DFT results

According to LAK on r2SCAN geometries, an O atom (neighbours Zn at 1.85 Å (which has 3 O), In at 2.08 Å (6 O), In at 2.12 Å (5 O); 2.79 Å from the defect) at interstitial H (charge 0; as H on metal; nearest metals Zn at 1.7 Å, Ga at 2.0 Å, Zn at 3.3 Å, Zn at 3.7 Å and In at 3.7 Å) in a-InGaZnO<sub>4</sub> (low density, 4.75 g/cc) (remark: a learned potential made the glass; the structure isn't a minimum in HSE06; this form is never the stable one in HSE06) has an isotropic component of the ¹⁷O hyperfine tensor of -27.1 MHz, a smallest-magnitude principal value of the ¹⁷O hyperfine tensor of -7.9 MHz, an oxygen-17 principal hyperfine parameter A of intermediate magnitude of -8.4 MHz and an oxygen-17 principal hyperfine parameter A of largest magnitude of -65.1 MHz.